Calculated properties

Q: What does PBEsol on HSE06 geometries give for substitutional La on the Zr site (La_Zr) in zircon-type ZrSiO4 (charge 0, spin 1/2, about C1 symmetry, nucleus: Si with 4 O at 1.61 to 1.66 Å, 2.86 Å from the atom with the most spin) (remark: the defect's images may have set the spin's place; the isotropic part lacks core polarization)?
A: The Fermi-contact hyperfine coupling a for silicon-29 is 11.0 MHz and the anisotropic HF interaction constant b for ²⁹Si (defined by A∥ = a + 2b) is -0.46 MHz.

Task: estimate the r²SCAN+rVV10 result for a shorted capacitor of wurtzite Al0.67Sc0.33N (0001) between Pt(111) electrodes (8 cation planes thick, ordered alloy with zigzag chains of the rarer cation, fcc Pt strained to fit the film, single domain, with 1/3 O added for each outermost cation at its top interface, polarized toward the top interface, planes counted from the interface that the polarization points away from) (remark: not checked against measurements; an interface reacted).
Answer: average Bader charge of the cations in cation plane 1 2.23 e, average Bader charge of the cations in cation plane 2 2.23 e, average Bader charge of the cations in cation plane 3 2.23 e, average Bader charge of the cations in cation plane 4 2.23 e, average Bader charge of the cations in cation plane 5 2.23 e and average Bader charge of the cations in cation plane 6 2.23 e

Q: What does rev-vdW-DF2 give for CH3 adsorbed on Al/Ni-terminated NiAl(110) precovered with 2.4 acac per nm² (1.64 nm² cell, acac: acetylacetonate)?
A: The nearest surface Ni distance from adsorbate C is 2.10 Å, the nearest surface Al distance from adsorbate C is 2.40 Å and the longest intra-adsorbate C-H bond length is 1.11 Å.

Q: What does ωB97M-V//ωB97X-D3(BJ) give for the homogeneous gas-phase protolytic reaction between WF6 and CH3SH producing W(CH3S)F5 and HF?
A: The Eckart transmission coefficient for the highest-energy transition state at 100 °C is 1.2, the Eckart transmission coefficient for the highest-energy transition state at 200 °C is 1.1, the Eckart transmission coefficient for the highest-energy transition state at 300 °C is 1.1 and the Eckart transmission coefficient for the highest-energy transition state at 400 °C is 1.1.

Task: estimate the PBEsol on HSE06 geometries result for substitutional Ca on the Ga site neighboring substitutional Cl on the O site (Ca_Ga–Cl_O) in monoclinic Ga2O3 (charge +1, spin 1/2, on the O site with 3 Ga at a mean 1.91 Å and the Ga site with 6 O at a mean 2.00 Å, about C1 symmetry, nucleus: Ga with 6 O at 1.92 to 2.07 Å, 2.07 Å from the atom with the most spin) (remark: the isotropic part lacks core polarization).
Answer: isotropic hf interaction constant a of ⁶⁹Ga -41.1 MHz and anisotropic part (A∥ − a_iso)/2 of the ⁶⁹Ga hyperfine interaction -0.34 MHz

Q: What does ωB97M-V/C-PCM//B3LYP-D4 give for the aqueous cleavage of the Si-Sb bond of Si(OH)3-SbH2 (a cluster model of antimony-doped silicon) by F⁻ (3 further explicit waters, etchant at 1 mol/L, associative path) (remark: this method missed its lab check; the change with temperature is unreliable)?
A: The log10 of the Eyring rate constant per bond (s⁻¹) at 80 °C and 1 M etchant is 6.3.

Q: What does PBEsol on HSE06 geometries give for substitutional Ta on the Sn site neighboring a Sn-site vacancy (Ta_Sn–V_Sn) in rutile SnO2 (charge -2, spin 1/2, about C1 symmetry, nucleus: Ta with 6 O at 1.82 to 2.15 Å, part of the defect, 5.03 Å from the atom with the most spin) (remark: transition-metal guests' couplings missed their lab check; the isotropic part lacks core polarization)?
A: The ¹⁸¹Ta anisotropic hyperfine parameter b (A∥ = a + 2b) is 0.07 MHz.

Q: What does HISS give for a single vacancy neighboring H at an interstitial site (V_C–H_i) in C (Fd-3m) (net spin 2 μB at charge -1 and 1 μB at charge -2) (remark: from an extrapolated curve; such barriers missed their lab check, and real ones can be far lower)?
A: The classical activation energy for electron capture at charge -1, from the CC diagram is 1.56 eV.

Q: What does DFT (r2SCAN) give for O2 Si1 (P41212) (α-cristobalite structure, in tension along [110], other stresses relaxed) (remark: the structure may change to another form before the highest stress; past the first instability in r2SCAN)?
A: The stiffness of the softest long-wavelength acoustic mode at a tensile strain of 15.6% is 21.5 GPa, the stiffness of the softest long-wavelength acoustic mode at a tensile strain of 27.5% is 13.6 GPa and the stiffness of the softest long-wavelength acoustic mode at a tensile strain of 52.5% is 4.2 GPa.

Task: estimate the transition-state theory on HSE06-D3(BJ)//r²SCAN+rVV10 with a CCSD(T) cluster correction result for the etch step (*C)3Si• + HF(g) → (*C)3SiF + H(g) (the dangling bond taking F from HF) on 4H-SiC(0001):H (1 H per top Si) (0.98 nm² cell) (remark: this method missed its lab check on barriers; a lower path may exist; on the hexagonally stacked one of this polytype's two terraces; semilocal DFT tends to lower or remove radicals' barriers).
Answer: log10 of the forward rate per vacant site (s⁻¹) from the gas at a reactant partial pressure of 1 Torr and 25 °C -12.0, log10 of the forward rate per vacant site (s⁻¹) from the gas at a reactant partial pressure of 1 Torr and 250 °C -5.4 and log10 of the forward rate per vacant site (s⁻¹) from the gas at a reactant partial pressure of 1 Torr and 600 °C -1.7

Q: What does rev-vdW-DF2 give for SiH2CH3 adsorbate on RuSi(110) in the CsCl structure, terminated by both Ru and Si, carrying 14.4 preadsorbed Si per nm² (0.97 nm² cell) (remark: the surface itself rearranges)?
A: The adsorbate net charge from Bader charge analysis is 0.06 e, the Δφ on adsorption is -0.02 eV and the highest unscaled harmonic adsorbate frequency ω_max is 3018 cm^-1.

Q: What does transition-state theory with Eckart tunneling on CCSD(T)//ωB97X-D3(BJ) give for the gas-phase protolysis AlF3 + HBr → AlBrF2 + HF (remark: the same calculation in ωB97M-V missed its lab check on rates; overstated, as the saddle lies below the reactants; its basis overbinds saddles with such heavy atoms, so the barrier is probably too low)?
A: The log₁₀ of the rate coefficient in cm³ molecule⁻¹ s⁻¹ at 100 °C in the high-pressure limit is -12.8, the log₁₀ of the rate coefficient in cm³ molecule⁻¹ s⁻¹ at 200 °C in the high-pressure limit is -12.1, the log₁₀ of the rate coefficient in cm³ molecule⁻¹ s⁻¹ at 300 °C in the high-pressure limit is -11.9 and the log₁₀ of the rate coefficient in cm³ molecule⁻¹ s⁻¹ at 400 °C in the high-pressure limit is -11.9.

Task: estimate the transition-state theory on r²SCAN on r²SCAN+rVV10 geometries result for one Ne atom in amorphous GeSe2 (remark: not checked against measurements; a learned potential made the glass; uncertain by an order of magnitude or more; a real film may be far more permeable; in some cells the top is approximate, as no saddle converged).
Answer: median log10 gas permeability over 5 cells (mol·m⁻¹·s⁻¹·Pa⁻¹, dilute limit, 25 °C) -20.7, median log10 gas permeability over 5 cells (mol·m⁻¹·s⁻¹·Pa⁻¹, dilute limit, 200 °C) -18.1 and median log10 gas permeability over 5 cells (mol·m⁻¹·s⁻¹·Pa⁻¹, dilute limit, 400 °C) -16.8

Q: What does DFT (LDA) give for polar orthorhombic (Pca21) ZrO2 with La on 6.25% of the cation sites and compensating vacancies on 1.56% of the O sites ((001) film at +2% biaxial strain, one quasi-random Zr30La2O63 cell, lowest unconstrained path found for polarization reversal in 32 formula units) (remark: not checked against measurements)?
A: The switching barrier Eb is 34.7 meV per formula unit.

Task: estimate the G0W0@ωB97X-D3(BJ)//ωB97X-D3(BJ) result for gaseous RuI4 (name: ruthenium tetraiodide) (remark: not checked against measurements).
Answer: EB of occupied level 1 (numbered from the HOMO, degenerate levels grouped) 8.5 eV, EB of occupied level 2 (numbered from the HOMO, degenerate levels grouped) 9.5 eV, EB of occupied level 3 (numbered from the HOMO, degenerate levels grouped) 10.7 eV, EB of occupied level 4 (numbered from the HOMO, degenerate levels grouped) 11.8 eV, EB of occupied level 5 (numbered from the HOMO, degenerate levels grouped) 12.0 eV and EB of occupied level 6 (numbered from the HOMO, degenerate levels grouped) 12.0 eV

Q: What does DFT (r2SCAN) give for Sn (I41/amd) (white-tin-type structure, in shear on (010) along [001], other stresses relaxed)?
A: The E_strain at shear strain γ = 7.9% is 12.8 meV/atom, the E_strain at shear strain γ = 8.8% is 14.6 meV/atom and the E_strain at shear strain γ = 10.5% is 17.6 meV/atom.